compound  space group  system  method  frequency below which heat is carried in 100 nm grains (50%) [cm-1]  frequency below which heat is carried in 100 nm grains (90%) [cm-1]
MgZnO2  I-42d  at 600 K  r2SCAN  95  238
Ti3Sn7O20  Cmmm  at 600 K  r2SCAN  104  255